DFT results

| compound | space group | theory | remark | ΔHf [eV per atom] |
|---|---|---|---|---|
| HfWO4 | Pmn21, orthorhombic | DFT-r2SCAN | - | -2.74 |
| PtVS2Se2 | C2/m, monoclinic | PBE+D3(BJ) | - | -0.52 |
| baddeleyite-type TaNO | - | WC | doubtful: it includes the strain energy of another functional's geometry | -2.02 |
| Sn2C5Si | R3m, rhombohedral | DFT-r2SCAN | - | 1.08 |